Calculated properties

Q: What does HSE give for C on B's site next to interstitial H in h-BN (P63/mmc) (at the measured lattice, charge +1, spin 1/2, about C3v symmetry, nucleus: B with 3 N at 1.44 to 1.46 Å, 4.59 Å from the atom with the most spin, mean of 3 alike) (remark: this charge is never the stable one; in a test radical the isotropic part was over 25% off the all-electron value)?
A: The isotropic hyperfine parameter a for ¹¹B is -1.50 MHz and the ¹¹B anisotropic hyperfine constant b (A∥ = a + 2b) is 0.36 MHz.

Q: What does DD-PBE0 on HSE06 geometries give for boron incorporated on the carbon sublattice next to boron incorporated on the silicon sublattice (BC–BSi) in 3C-silicon carbide (3C polytype, charge -1, spin 1/2, about C3v symmetry, nucleus: B with 3 Si at 1.93 Å and 1 B at 2.06 Å, part of the defect and with the most spin)?
A: The isotropic hyperfine parameter a for ¹¹B is 50.7 MHz, the ¹¹B anisotropic hyperfine constant b (A∥ = a + 2b) is 24.5 MHz, the ¹¹B quadrupolar coupling constant CQ is 2.51 MHz and the spin-up minus spin-down electron count in the atom's Voronoi cell is 0.364 electrons.

Task: estimate the DD-PBE0 on HSE06 geometries result for boron incorporated on the silicon sublattice next to boron incorporated on the silicon sublattice (BSi–BSi) in zircon-type hafnium silicate (charge -1, spin 1/2, about C1 symmetry, nucleus: B with 4 O at 1.50 to 1.51 Å, part of the defect, 3.53 Å from the atom with the most spin) (remark: this charge is never the stable one).
Answer: isotropic hyperfine parameter a for ¹¹B -0.69 MHz, ¹¹B anisotropic hyperfine constant b (A∥ = a + 2b) 0.54 MHz, ¹¹B quadrupolar coupling constant CQ -0.20 MHz and spin-up minus spin-down electron count in the atom's Voronoi cell 0.000 electrons